Simulation summary

crystal, space group, method, remark, result
MgP, P42/mnm, HSE06, -, calculated minimum direct energy gap 2.10 eV; calculated energy gap including spin-orbit interaction 1.34 eV
MgZr6Rh5, Immm, r2SCAN, -, V/N 18.3 Å³/atom
AlB2-type VB2, P6/mmm, r2SCAN, -, resistivity–mean free path product along the worst axis 7.98 ×10⁻¹⁶ Ω m²
InNbF5, Imma, r2SCAN, -, nearest-neighbour bond length d(Nb–F) 1.90 angstrom; nearest-neighbour bond length d(In–F) 2.40 angstrom
ZrFe4In, F-43m, r2SCAN, "metallic, and in good metals electrons carry most of the heat", B/G ratio 2.18; longitudinal sound velocity v_L 5.01 km s⁻¹; transverse wave speed c_T 2.67 km s⁻¹; average sound speed v_avg 2.99 km s⁻¹; T_D 362 K; minimum lattice thermal conductivity κ_min 0.96 W/(m K)
DyRh2Zn20, Fd-3m, r2SCAN, -, dysprosium electric field gradient (V_zz) 0.00 ×10²¹ V/m²; rhodium electric field gradient (V_zz) -5.66 ×10²¹ V/m²; (V_xx − V_yy)/V_zz at the Rh site 0.00
Ca3Ir2B, C2/c, r2SCAN, -, width of the hyperbolic frequency range 0.00 eV; mean imaginary part of the interband dielectric function from 800 to 2500 nm 23
Tl4HfS4, P-1, r²SCAN+rVV10, -, average QTAIM charge of Tl 0.55 e; average QTAIM charge of Hf 2.24 e; average QTAIM charge of S -1.11 e